Calculated properties

Hf2ZrNi4Bi4 [I-42m, no. 121], electrons
functional: HSE06 + SOC
Seebeck coefficient at 600 K and a carrier concentration of 1e+18 cm⁻³: -548 μV K⁻¹
Seebeck coefficient at 600 K and a carrier concentration of 1e+19 cm⁻³: -413 μV K⁻¹
Seebeck coefficient at 600 K and a carrier concentration of 1e+20 cm⁻³: -230 μV K⁻¹
Seebeck coefficient at 600 K and a carrier concentration of 1e+21 cm⁻³: -91 μV K⁻¹

Ba2HfO4 [Pbam, no. 55], electrons
functional: r2SCAN + SOC
Seebeck coefficient at 600 K and a carrier concentration of 1e+18 cm⁻³: -532 μV K⁻¹
Seebeck coefficient at 600 K and a carrier concentration of 1e+19 cm⁻³: -335 μV K⁻¹
Seebeck coefficient at 600 K and a carrier concentration of 1e+20 cm⁻³: -154 μV K⁻¹
Seebeck coefficient at 600 K and a carrier concentration of 1e+21 cm⁻³: -50 μV K⁻¹

Zr2TiSnO8 [P2, no. 3], electrons
functional: r2SCAN + SOC
Seebeck coefficient at 600 K and a carrier concentration of 1e+18 cm⁻³: -770 μV K⁻¹
Seebeck coefficient at 600 K and a carrier concentration of 1e+19 cm⁻³: -572 μV K⁻¹
Seebeck coefficient at 600 K and a carrier concentration of 1e+20 cm⁻³: -374 μV K⁻¹
Seebeck coefficient at 600 K and a carrier concentration of 1e+21 cm⁻³: -176 μV K⁻¹

palmierite-type Sr3V2O8, holes
functional: r2SCAN + SOC
Seebeck coefficient at 600 K and a carrier concentration of 1e+18 cm⁻³: 827 μV K⁻¹
Seebeck coefficient at 600 K and a carrier concentration of 1e+19 cm⁻³: 629 μV K⁻¹
Seebeck coefficient at 600 K and a carrier concentration of 1e+20 cm⁻³: 430 μV K⁻¹
Seebeck coefficient at 600 K and a carrier concentration of 1e+21 cm⁻³: 232 μV K⁻¹

In2SiTe6 [C2/c], electrons
functional: HSE06 + SOC
Seebeck coefficient at 600 K and a carrier concentration of 1e+18 cm⁻³: -625 μV K⁻¹
Seebeck coefficient at 600 K and a carrier concentration of 1e+19 cm⁻³: -427 μV K⁻¹
Seebeck coefficient at 600 K and a carrier concentration of 1e+20 cm⁻³: -232 μV K⁻¹
Seebeck coefficient at 600 K and a carrier concentration of 1e+21 cm⁻³: -63 μV K⁻¹

CaTe2F10 [C2/c, no. 15], holes
functional: r2SCAN + SOC
remark: The holes are so heavy that they may hop rather than move in bands, which the calculation assumes
Seebeck coefficient at 600 K and a carrier concentration of 1e+18 cm⁻³: 801 μV K⁻¹
Seebeck coefficient at 600 K and a carrier concentration of 1e+19 cm⁻³: 602 μV K⁻¹
Seebeck coefficient at 600 K and a carrier concentration of 1e+20 cm⁻³: 405 μV K⁻¹
Seebeck coefficient at 600 K and a carrier concentration of 1e+21 cm⁻³: 216 μV K⁻¹

SrCuInS3 [P2_1/m, no. 11], electrons
functional: HSE06 + SOC
Seebeck coefficient at 600 K and a carrier concentration of 1e+18 cm⁻³: -430 μV K⁻¹
Seebeck coefficient at 600 K and a carrier concentration of 1e+19 cm⁻³: -243 μV K⁻¹
Seebeck coefficient at 600 K and a carrier concentration of 1e+20 cm⁻³: -118 μV K⁻¹
Seebeck coefficient at 600 K and a carrier concentration of 1e+21 cm⁻³: -83 μV K⁻¹

ZnGa2TeSe3 [P1, no. 1], holes
functional: HSE06 + SOC
Seebeck coefficient at 600 K and a carrier concentration of 1e+18 cm⁻³: 554 μV K⁻¹
Seebeck coefficient at 600 K and a carrier concentration of 1e+19 cm⁻³: 360 μV K⁻¹
Seebeck coefficient at 600 K and a carrier concentration of 1e+20 cm⁻³: 189 μV K⁻¹
Seebeck coefficient at 600 K and a carrier concentration of 1e+21 cm⁻³: 88 μV K⁻¹